LiRhF₄ (space group No. 65), uniaxial [010] strain of +2.4% / r²SCAN / softest optical mode frequency at q = 0 (negative if unstable) 59.34 cm⁻¹
Cs₂SnP₂ (space group No. 72) / GGA-PBEsol / formation enthalpy -0.41 eV atom⁻¹
CaAgGeSi2 (space group I4mm) / r²SCAN / bulk resistivity × MFP, c direction 68.16 10⁻¹⁶ Ω m²
Ga₂Ge (space group No. 12) / LDA (VWN) / calculated bandgap energy 0.00 eV